First-principles data

## Nb-W-Pt-Al compound NbW4PtAl2 (Pm)
HSEsol+SOC results
mean atomic volume: 15.3 Å^3/atom